gaseous RhH2Cl (name: chlorodihydridorhodium) was studied in ωB97X-D3(BJ) (remark: a species has a lower, rearranged form), where its Rh-H distance (center to ligand) equals 1.498 Å, its Rh-Cl distance equals 2.177 Å, its Cl-Rh-H angle equals 94 degrees and its H-Rh-H angle equals 82 degrees.
Within ωB97X-D3(BJ), gaseous RhH⁺ (doublet, cation of: rhodium monohydride) is found to have a Rh-H distance of 1.485 Å.